Computed values

r2SCAN meta-GGA predicts that VInSe$_{3}$ (space group #11) has a ΔE$_{f}$ of -0.80 eV atom⁻¹.
r2SCAN meta-GGA predicts that Sc8Si3Te4Se (space group R-3m) has a ΔE$_{f}$ of -1.24 eV atom⁻¹.
r2SCAN meta-GGA predicts that SnRh$_{2}$RuSc$_{4}$ (space group #166) has a ΔE$_{f}$ of -0.81 eV atom⁻¹.
r2SCAN+rVV10 gives HfCu$_{2}$TlBr$_{8}$ (space group #2) a ΔE$_{f}$ of -0.96 eV atom⁻¹.
r2SCAN+rVV10 predicts that C7H8AgN3O4 (space group P-1) has a ΔE$_{f}$ of -0.14 eV atom⁻¹.
r2SCAN meta-GGA predicts that CoFe$_{2}$Ge (space group #123) has a ΔE$_{f}$ of -0.05 eV atom⁻¹.
r2SCAN+rVV10 gives CdCuKS$_{2}$ (space group #13) a ΔE$_{f}$ of -0.84 eV atom⁻¹.
r2SCAN+rVV10 gives Na4ScPa3Te8 (space group R-3m, no. 166) a ΔE$_{f}$ of -1.15 eV atom⁻¹.
r2SCAN meta-GGA predicts that IrNb$_{2}$Ta (space group #131) has a ΔE$_{f}$ of -0.51 eV atom⁻¹.
r2SCAN meta-GGA predicts that PdY$_{5}$S$_{4}$ (space group #12) has a ΔE$_{f}$ of -1.97 eV atom⁻¹.
r2SCAN meta-GGA predicts that VNb$_{2}$ (space group #139) has a ΔE$_{f}$ of 0.03 eV atom⁻¹.
r2SCAN meta-GGA gives Rh$_{2}$CoTe$_{2}$ (space group #72) a ΔE$_{f}$ of -0.17 eV atom⁻¹.